Calculated properties

At the HSE06 on r2SCAN+rVV10 geometries level, a freestanding HfO2 membrane with (010) faces and 6 cation layers, derived from the polar oIII polymorph (Pca2_1) (polar axis along c, 4 H2O adsorbed on each surface per 26 Å² cell) (remark: not checked against measurements; the bare film is only metastable; some molecules are loosely bound and turn easily; sensitive to the arrangement of H) shows a shift in bulk-based ionization potential from the bare-slab value (averaged over both surfaces) of 0.08 eV.